First-principles data

| Crystal | Case | Functional | Remark | Ground-state Bader charge of C [e] | Bader atomic charge q(C) in the core-hole final state, hole charge counted [e] | Extra electrons in the adsorbate's Bader volumes with the core hole relative to the ground state (overestimate of charge transfer) | Spread of initial-state C 1s binding-energy shifts over like sites (maximum minus minimum) [eV] |
|---|---|---|---|---|---|---|---|
| amorphous SiO2 with 4.1 OH per nm² | C atom (in C6H20AlN3; bonded to 3 H and N; C-N 1.49 Å; one of 4 alike) of reacted Al(NMe2)3 (turned into C6H20AlN3 (with H2 from the slab, on O)), coverage 0.69 per nm² | r2SCAN on r2SCAN+rVV10 geometries | one small patch, and a learned potential made the glass; the surface is metastable, as it has a lower form; other products may be lower | 0.33 | -0.80 | 0.06 | 0.31 |